Calculated properties

| Crystal | Space group | System | Method | Remark | Result |
|---|---|---|---|---|---|
| interstitial tin impurity in amorphous hydrogenated carbon (a-C:H, 36% H) | - | charge +1, Fermi level at mid-gap, mean over cells' lowest sites | DD-PBE0 on r2SCAN geometries | not checked against measurements; the glass is a bond-switching model; charge or spin leaves the guest in some cells | solution energy (against a free Sn atom) -0.08 eV |
| hexagonal MoC | No. 187 | molybdenum-site hafnium | r2SCAN meta-GGA | not checked against measurements | solution energy (against bulk Hf and bulk Mo) 0.47 eV |
| orthorhombic RhSi | No. 62 | nickel in an interstitial position | PBEsol on r2SCAN geometries | not checked against measurements | solution energy (against bulk Ni) 1.27 eV |
| glassy Ta₃N₅ | - | one N2 molecule, at one cell's lowest site, centred 1.84 Å from the nearest atom of the undisturbed glass, closest contact N to N 2.31 Å | rev-vdW-DF2 on r2SCAN+rVV10 geometries | not checked against measurements; a learned potential made the glass; bonds of the glass change; for the intact gas, which may also react with the glass | solution energy (from the free gas, negative if bound) 1.26 eV |
| hexagonal MoP | No. 187 | phosphorus-site platinum | optB86b-vdW on r2SCAN geometries | not checked against measurements | solution energy (against bulk Pt and bulk P) 2.98 eV |
| cubic RuSi | No. 221 | ruthenium-site cobalt, rich limits set by the pure elements or spontaneous vacancies, ignoring other compounds | RPBE on r2SCAN geometries | not checked against measurements; a structure wasn't relaxed in its final electronic state | solution energy (Ru-rich, Co from bulk Co) 0.16 eV; solution energy (Si-rich, Co from bulk Co) -0.31 eV |
| tetragonal Ta₄N₅ | No. 87 | tantalum-site iron | PBEsol on r2SCAN geometries | not checked against measurements | solution energy (against bulk Fe and bulk Ta) 3.11 eV |
| Nb interstitial in a-Ru₇₂B₂₈ | - | relaxed from the largest voids, mean over sites | r2SCAN meta-GGA | not checked against measurements; a learned potential made the glass | solution energy (against bulk Nb) -0.39 eV |
| hexagonal AlTi₂N | No. 194 | B bound to the Al vacancy, B next to 6 Al and 6 Ti, including the vacancy's formation, B taken from B2H6 with release of H2, removed Al referred to the pure element | RPBE on rescaled r2SCAN geometries | not checked against measurements | solution energy (without zero-point energy) 2.35 eV; solution energy (with zero-point energy from r2SCAN) 1.96 eV |
| NbSi2 | P6222 | Sn on Nb's site, rich limits set by the pure elements or spontaneous vacancies, ignoring other compounds | optB86b-vdW on r2SCAN geometries | not checked against measurements | solution energy (Nb-rich, Sn from bulk Sn) 5.07 eV; solution energy (Si-rich, Sn from bulk Sn) 3.47 eV |
| interstitial Pt impurity in hydrogenated silicon carbonitride dielectric (amorphous SiCN:H, [H] = 39 at.%) | - | charge +3, Fermi level at mid-gap, mean over cells' lowest sites | PBEsol on r2SCAN geometries | not checked against measurements; the glass is a bond-switching model; charge or spin leaves the guest in some cells; the glass settled further in some cells | solution energy (against bulk Pt) 6.40 eV; solution energy (against a free Pt atom) -0.01 eV |
| Pd2Si | P-62m | Ag on Si's site, the lowest of the inequivalent sites | PBEsol on r2SCAN geometries | not checked against measurements | solution energy (against bulk Ag and bulk Si) 2.32 eV |
| hexagonal HfB₂ | No. 191 | hafnium-site bismuth, rich limits set by the pure elements or spontaneous vacancies, ignoring other compounds | RPBE on r2SCAN geometries | not checked against measurements; may not be converged with the cell's size | solution energy (Hf-rich, Bi from bulk Bi) 8.48 eV; solution energy (B-rich, Bi from bulk Bi) 5.54 eV |
| tetragonal IrO₂ | No. 136 | iridium-site manganese | RPBE on r2SCAN geometries | not checked against measurements | solution energy (against bulk Mn and bulk Ir) -2.58 eV |
| hexagonal TaN | No. 189 | nitrogen-site rhodium | PBEsol on r2SCAN geometries | not checked against measurements; may not be converged with the cell's size | solution energy (against bulk Rh and N2) 7.58 eV |
| extra rhodium atom in phosphosilicate glass with a 1:8 P-to-Si ratio | - | charge -1, Fermi level at mid-gap, mean over cells' lowest sites | r2SCAN+rVV10 on r2SCAN geometries | not checked against measurements; the glass is a bond-switching model | solution energy (against bulk Rh) 4.19 eV; solution energy (against a free Rh atom) -1.60 eV |